DFT results

RbAgO2 [Pmmm, No. 47], on the lattice of KAgO2 | DFT (PBEsol) | calculated energy gap 0.74 eV
Sc3SnO [Pm-3m, No. 221] | SCAN | calculated energy gap 0.00 eV